When In9Ga2Sn [P4/mmm] is calculated with r2SCAN meta-GGA, the states at Fermi level with spin-orbit coupling is 0.43 per eV per atom.

When intermetallic Ti6IrPt5 [C2/m, No. 12] is calculated with r2SCAN meta-GGA, the states at Fermi level with spin-orbit coupling is 0.60 per eV per atom and the cohesive energy with spin-orbit coupling is 5.97 eV/atom.